Computed values

dissociation of adsorbed SiN(CH<sub>3</sub>)<sub>2</sub> into adsorbed N(CH<sub>3</sub>)<sub>2</sub> and Si on Ni/Si-terminated NiSi(111) by optB88-vdW//rev-vdW-DF2 (remark: not checked against measurements) → reaction energy at infinite separation of the adsorbed species -0.43 eV
the reaction CH3NH2* → CH2NH2* + H* on Al/Co-terminated CoAl(110) by RPBE//rev-vdW-DF2 (remark: not checked against measurements) → reaction energy at infinite separation of the adsorbed species 0.10 eV